| Crystal | Space group | System | Functional | Result |
|---|---|---|---|---|
| NaBrF$_2$ | P6$_3$/mmc | - | r²SCAN | calculated smallest direct gap 1.964 eV |
| Ca$_3$GaO | Pm$\bar{3}$m | +0.8% (001) biaxial strain | HSE | calculated band gap 0.00 eV |
| Pt$_2$AgZn | P4/mmm | under 6 GPa | vdW-DF2 | lowest optical phonon at the zone centre (negative if imaginary) 65.94 cm⁻¹ |
| ordered Cd$_{0.4}$Zn$_{0.6}$Se$_{0.6}$Te$_{0.4}$ | R3m | - | r²SCAN | lowest optical phonon at the zone centre (negative if imaginary) 25.17 cm⁻¹ |